First-principles data

[transition-state theory on r2SCAN+rVV10] methylated amorphous SiO2 with 2.8 Si-CH3/nm² and 1.4 OH/nm² (model of SiOCH), reaction C5HF6O2* + H2 → Hhfac + H* at a full inhibitor layer of hexafluoroacetylacetone (enol) (bound by Hhfac + OH* → C5HO2F6* + H2O; 0.7 per nm²), at a gas pressure of 10 Pa, in a 1.45 nm² simulation cell (remark: this method missed its lab check on layers' densities and losses; one patch of a glass that a learned potential made; the slab may have a lower form): log10 of the rate constant of desorption of the gaseous product in s⁻¹ (250 °C) = 13.0, log10 of the reaction probability per collision (250 °C) = -20.4
[transition-state theory on r2SCAN+rVV10] amorphous Si3N4 surface with 4.3 NH2 nm⁻² and 4.3 NH nm⁻², reaction N-H* + Hf(NO3)4 → N-Hf(NO3)3* + HNO3 at a full inhibitor layer of acetic acid (bound by AcOH + NH2* → C2H3O2* + NH3; 4.3 per nm²), less one molecule per cell,, at a gas pressure of 10 Pa, in a 1.16 nm² simulation cell (remark: not checked against measurements; its edge-sharing tetrahedra may be unusually reactive; one patch of a glass that a learned potential made; the slab has a lower form; with estimated vibrations): log10 of the rate constant of desorption of the gaseous product in s⁻¹ (250 °C) = 11.5, log10 of the reaction probability per collision (250 °C) = -6.0